DFT results

compound  symmetry  system  method  total spin moment ms of the cell [Bohr magnetons]
CuGaBr₄  No. 82  bromine-site tellurium, site fraction 1/20  r2SCAN+rVV10  1